Computed values

Sr at the Ga position in gallium nitride (charge 0, spin 1/2, about Cs symmetry, nucleus: Ga with 4 N at 1.92 to 1.96 Å, 1.96 Å from the atom with the most spin, mean of 2 alike) was studied in PBEsol on HSE06 geometries, where its ⁶⁹Ga quadrupolar coupling constant CQ equals 15.7 MHz and its spin density integrated over the atom's Voronoi cell equals -0.003 electrons.
the second transition state of Ga-P bond breaking during aqueous etching of GaP with H3PO4 (modeled by the Ga(OH)2(H2O)-PH2 cluster) (no further explicit waters, etchant at 1 mol/L, a path on which the metal first binds the new group; at this point: 3 H transfers) was studied in B3LYP-D4/C-PCM, where its Ga–P(leaving group) distance equals 2.352 Å and its magnitude of the imaginary wavenumber equals 1140 cm⁻¹.